[diffusion Monte Carlo on cohesion (with LDA's fixed nodes)] Rb4AsBr3 (P21): cohesive energy by diffusion Monte Carlo = 2.92 eV per atom